Calculated properties

Q: What does HSE06 give for BaGa₂Pt (R3̄m)?
A: The N(E) within ~0.2 eV of EF is 0.640 states/eV per atom and the Fermi velocity averaged over the Fermi surface is 5.309 10⁵ m/s.

Task: estimate the LDA result for Mo2Ru3Ag2Rh (Amm2) (remark: doubtful: it includes the strain energy of another functional's geometry).
Answer: formation energy from the elements 0.2 eV per atom

Task: estimate the PBEsol result for Ba2InO4 (I4/mmm) (remark: doubtful: two programs disagree under PBEsol).
Answer: N(E) within ~0.2 eV of EF 1.064 states/eV per atom

Task: estimate the EAM (force field) result for MgZrNi2 (Fm-3m) (+1.5% shear strain between [001] and [110]).
Answer: strain energy 0.768 meV atom⁻¹ and shear stress 1.026 GPa

Task: estimate the MS-PBEl result for BaCuRh₂ (R3̄m).
Answer: calculated bandgap 0.0 eV

Q: What does HSE06 give for AsCo₂SbSe₂ (P2₁) (on the lattice of Co2SbAsS2) (remark: without LO-TO splitting)?
A: The ω_max(Γ) is 368 cm⁻¹.

Task: estimate the PBEsol result for Hg₄STe₃ (P3m1).
Answer: elastic modulus C44 11.24 GPa, VRH Poisson's ratio 0.366, longitudinal sound velocity vl (polycrystalline) 2.794 km s⁻¹, vt (polycrystal) 1.286 km s⁻¹ and Debye characteristic temperature from elastic data 135.6 K

Q: What does PET-OMat-S (machine-learned potential) give for InAl3Sb4 (Cm)?
A: The formation energy from the elements is -0.1 eV per atom.